Calculated properties

[HISS] Cd1 Mg1 Te4 Zn2 [P3m1, trigonal]: calculated electronic band gap = 2.4 eV
[optB86b-vdW] YAu2Ga2 [P4/nmm], (100) surface, 10.6 Å film: calculated electronic band gap = 0.0 eV
[HISS] Au1 Cu2 [I41/amd, tetragonal], (001) surface, 11.5 Å slab: calculated electronic band gap = 0.0 eV
[HSE] B1 Ni2 [Fm-3m, cubic], (111) surface, 8.3 Å slab: calculated electronic band gap = 0.0 eV [experimental value: bulk B1 Ni2 (I4/mcm): band gap 0 eV (metallic, no gap)]
[r²SCAN] Al6 Hf3 Nb3 Pd4 [Amm2, orthorhombic]: calculated electronic band gap = 0.0 eV
[PBEsol+DMFT] S2 Se2 V5 [C2/m, monoclinic], (001) surface, 6.4 Å slab: calculated electronic band gap = 0.0 eV
[HSE] Ni2 Pd2 Zn3 [R-3m, rhombohedral]: calculated electronic band gap = 0.0 eV
[rev-vdW-DF2] YPd5Al2 [I4/mmm]: calculated electronic band gap = 0.0 eV
[HSE] MnP-type IrSi [Pnma, orthorhombic]: calculated electronic band gap = 0.0 eV
[GGA-PBEsol] La, (0001)-oriented film, approximately 15 Å thick: calculated electronic band gap = 0.0 eV
[r²SCAN] Ge6 Mo1 V2 [C222, orthorhombic], (001) surface, 6.6 Å slab: calculated electronic band gap = 0.0 eV
[HSE12s] Ca1 Hf1 N2 [R-3m, rhombohedral]: calculated electronic band gap = 1.6 eV
[HISS] TiRuRhIn [F-43m], (110) surface, 6.6 Å film: calculated electronic band gap = 0.0 eV
[r²SCAN] Cu4 Mn1 Se1 Te3 [Cm, monoclinic]: calculated electronic band gap = 0.0 eV
[r²SCAN] In3 S2 Se2 [C2/m, monoclinic], (001) surface, 13.3 Å slab: calculated electronic band gap = 0.0 eV
[r²SCAN+D4] Au2 Zn3 [Fdd2, orthorhombic], (100) surface, 4.6 Å slab: calculated electronic band gap = 0.0 eV